bixbyite diindium trioxide [Ia$\bar{3}$, no. 206], chromium-on-indium substitution, charge +2, spin 1/2, on the In site with 6 O at a mean 2.19 Å, about C2 symmetry, nucleus: In with 6 O at 2.09 to 2.37 Å, 3.86 Å from the atom with the most spin, mean of 2 alike
functional: hybrid DFT (HSE06)
remark: the isotropic part lacks core polarization
A(¹¹⁵In) principal value (smallest in magnitude): 28.2 MHz
indium-115 hyperfine tensor eigenvalue with the second-largest absolute value: 28.5 MHz
¹¹⁵In HFC tensor principal value of greatest magnitude: 30.0 MHz